Simulation summary

compound, space group, system, theory, remark, result
KNaPH, P3m1, "Ba-on-K substitution, 1 in 18", M08-SO, doubtful, net spin moment of the cell 1 μB
Y2Pt4AgAl3, P-4m2, "Zn substituting for Al (8-fold site), 16.7% Zn", r2SCAN meta-GGA, -, density of states within about 0.4 eV of the Fermi level 0.412 states/eV per atom
scheelite-type BaWO4, I41/a, "(001) surface, 6.3 Å film", HSE06@PBE, -, calculated band gap 6.45 eV
ordered MoAs₀.₅P₀.₅, P6̄m2, "Mn-on-Mo substitution, 1 in 18", r2SCAN meta-GGA, -, lattice constant a 3.280 Å; lattice constant c 6.538 Å; mean distance from the doped site to its 6 nearest neighbours 2.494 Å; change in volume per atom -0.078 %
UTcC₂, Pnma, "N-on-C substitution (next to 2 Tc and 4 U), 12.5% N", DFT-LDA, -, density of states within about 0.4 eV of the Fermi level 1.172 states/eV per atom
ordered Sr₀.₇₅Ca₀.₂₅Al₂, Cm, "Zr-on-Sr substitution (next to 12 Al, 1 Ca and 3 Sr), 1 in 9", GGA-PBEsol, -, lattice constant a 9.873 Å; lattice constant b 5.693 Å; lattice constant c 9.886 Å; mean distance from the doped site to its 16 nearest neighbours 3.303 Å; change in volume per atom -2.623 %
MgFeIr₂, Fm3̄m, "neutral Ir on the Mg site, 32-atom cell, from the pure elements", MS-PBEl, doubtful: it includes the strain energy of another functional's geometry, defect formation energy 1.54 eV
Na₂SrO₂, P3̄m1, -, r²SCAN+D3(BJ)-ATM, -, energy of formation -2.05 eV/atom
ordered In₀.₂₅Ga₀.₇₅Se, Pmm2, "neutral In vacancy defect, 32-atom cell, from the pure elements", DFT-LDA, doubtful: it includes the strain energy of another functional's geometry, defect formation energy 2.32 eV
Pt₃Ge₂, Cmcm, -, DFT-LDA, -, density of states within about 0.4 eV of the Fermi level 0.401 states/eV per atom
ordered Sn₂SbTe₂.₅Se₁.₅, P1, -, r2SCAN meta-GGA, -, mean distance from Te to its 4 nearest neighbours 3.068 Å
MgZrZn₂, -, "(110) thin film, about 9 Å thick, with In for the outermost Mg", HISS, -, work function 4.07 eV
Ag₂AsOF₅, Imm2, "N-on-O substitution, 1 in 4", GGA-PBEsol, -, net spin moment of the cell 1 μB; largest spin moment on one atom 0.549 μB
ordered CaAl₁.₅Ga₀.₅B₂O₇, R3, -, BEEF-vdW, -, calculated band gap 4.63 eV
ordered BeZnTe₀.₅S₁.₅, Cm, -, GGA-PBEsol, -, bulk modulus 74 GPa
YAgSSe, R3̄m, -, rev-vdW-DF2, -, hole mass (harmonic mean over directions) 1.041 m_e